First-principles data

MACE-MPA-0 (machine-learned potential) predicts that Sn<sub>4</sub>Sb<sub>2</sub>BrCl [P2/m] has a formation energy referenced to the R-3m phases of Sn<sub>2</sub>SbCl and Sn<sub>2</sub>SbBr of 1.342 meV atom⁻¹.